First-principles data

Compound & Case & Theory & Remark & Result \\
\hline
HfS2 (P-3m1) with Nb on 4.17% of the Hf sites (6.2×10²⁰ cm⁻³) & bulk layered crystal, periodic array of neutral dopants, at the undoped r2SCAN+rVV10 lattice, site symmetry 2/m, no spin-orbit coupling & LAK on r²SCAN+rVV10 geometries & not checked against measurements; another form is close in energy, and other methods may prefer it & spin magnetic moment per dopant atom 1 μ_B; local magnetic moment of Nb 0.65 μ_B; moment carried by the atoms neighbouring niobium 0.02 μ_B \\
β-N₄Si₃ & complex formed by hafnium substituting for silicon and hafnium substituting for silicon, charge -1, spin 1/2, about C1 symmetry, nucleus: Si with 4 N at 1.66 to 1.74 Å, 3.06 Å from the atom with the most spin & PBEsol on HSE06 geometries & - & spin density integrated over the atom's Voronoi cell 0.011 electrons \\
bare Co(0001) & Hf atom (bonded to 10 C and 2 Cl, and to 2 Co of the surface) of intact adsorbed HfCp2Cl2, coverage 1.19 per nm² & PBEsol ΔSCF on r²SCAN+rVV10 geometries & its lab check passed, but had no case like this; its calibration, in a metal, may not carry over; less sure for a transition metal in a compound & Hf 4f7/2 binding energy (referenced to the Fermi level, calibrated to one measured line) 16.18 eV \\
initial complex formed between CoCl₂ and SiCl₂ in the gas phase en route to the insertion product Co(SiCl₃)Cl & total spin 3/2 & ωB97M-V//ωB97X-D3(BJ) & not checked against measurements & ΔH(298 K) relative to separated reactants -118.0 kJ/mol \\
amorphous multicomponent oxide with In, Ga and Zn cations in a mole ratio of 1:1:4 & hydroxyl's H at interstitial H (charge -1; with two electrons trapped on metals) & HSE06 on r²SCAN geometries & such values missed their lab check, which had only other elements; a learned potential made the glass; most sites may ionize in a larger cell; some sites aren't minima in HSE06; some sites include a lasting rearrangement of the glass; most sites are probably less stable than at charge +1 & ²H quadrupole coupling e²qQ/h (C_Q), average magnitude over 26 sites 0.241 MHz; min abs(C_Q) for ²H over 26 sites 0.142 MHz; highest absolute value of C_Q(²H) across 26 sites 0.314 MHz; 1σ dispersion in the magnitude of C_Q (e²qQ/h) for ²H over 26 sites 0.050 MHz; magnitude of the ²H NQCC C_Q, 5-site average for O–H groups bound through O to 1 Ga and 2 Zn 0.236 MHz; magnitude of the ²H NQCC C_Q, 3-site average for O–H groups bound through O to 1 In and 1 Zn 0.249 MHz \\
SiH₂I₂(ad) → SiHI₂(ad) + H(ad) on Co/Si-terminated CoSi(100) precovered with 5.1 × 10¹⁴ I atoms/cm² & lateral cell area: 1.17 nm² & r²SCAN+rVV10//rev-vdW-DF2 & the same calculation in rev-vdW-DF2 missed its lab check on clean surfaces' barriers; the layer rearranges into a higher form than its reference, and a lower one may exist; the search may have missed a lower arrangement of the layer; the slab's lower magnetic state isn't used & Ea,rev (from separately adsorbed products) 0.21 eV \\
cubic diamond (C) & nitrogen on a lattice site, charge -1, C3v symmetry, atom: the defect's N, with 3 C as neighbours & DFT (r2SCAN) & - & on-site force constant along the stiffest axis (all other atoms fixed) 53.6 eV/Å²; on-site force constant along the intermediate principal axis (all other atoms fixed) 51.8 eV/Å²; lowest eigenvalue of the single-atom Hessian (all other atoms frozen) 24.5 eV/Å² \\
hydrogen-covered Si(001) with a (2×1) reconstruction & reaction GeH3(g) + H* → GeH4(g) (abstraction by a radical) at a surface Ge atom next to Ge, lateral cell size 2.36 nm² & r²SCAN+rVV10 & not checked against measurements & ΔE_rxn (separated reactants → separated products) -0.53 eV; ΔE_rxn from separated reactants to products still adsorbed on the surface -0.74 eV; energy cost of releasing the product molecule from the surface into the gas phase 0.21 eV \\
a-InGaO (In:Ga = 2:1) & O atom (bonded to 2 In and 2 Ga; 2.63 Å from the defect) at an O vacancy holding one H (charge -1; as H on metal; the missing O was bonded to 2 In and 1 Ga; nearest metals Ga at 1.8 Å, In at 2.0 Å, In at 2.4 Å, In at 3.4 Å and In at 3.5 Å) & LAK on r²SCAN geometries & such values missed their lab check; a learned potential made the glass; it may ionize in a larger cell; metals trap two of the electrons, and in HSE06 such forms are almost never as stable as charge +1; includes a lasting rearrangement of the glass & nuclear quadrupole coupling constant C_Q of ¹⁷O 1.83 MHz \\
h-BN-like Zn₀.₆₇Mg₀.₃₃O with 4.17% In and 2.08% compensating vacancies on the cation sublattice, constrained to be planar & σ = 0, single SQS configuration, Zn₂₉Mg₁₆In₂O₄₈ & r²SCAN+rVV10 & - & mean net Bader charge of Zn 1.30 e; mean net Bader charge of Mg 1.74 e; mean net Bader charge of In 1.88 e; mean net Bader charge of O -1.45 e \\
CCCC(CF₂)O(ads) → CCCC(CF)O(ads) + F(ads) on Al/Cu-terminated η2-CuAl(001) in the b < c < a axis setting & - & harmonic transition-state theory on r²SCAN+rVV10//rev-vdW-DF2 & the same calculation in rev-vdW-DF2 missed its lab check on barriers; the surface itself rearranges; the saddle has no imaginary mode on a rigid slab; the saddle is mainly another motion than the bond's breaking & log10 kb (s⁻¹ per site, unit coverages) at 300 °C -2.7 \\
amorphous In-Ga-Zn oxide (In:Ga:Zn = 4:1:1) & O atom (bonded to 1 In, 1 Ga and 1 Zn; 3.41 Å from the defect) at an O vacancy (charge 0; the missing O was bonded to 2 In and 1 Ga; nearest metals Ga at 1.6 Å, In at 1.8 Å, In at 2.5 Å, In at 3.3 Å and In at 3.5 Å) & HSE06 on r²SCAN geometries & such values missed their lab check; a learned potential made the glass & nuclear quadrupole coupling constant C_Q of ¹⁷O 5.18 MHz \\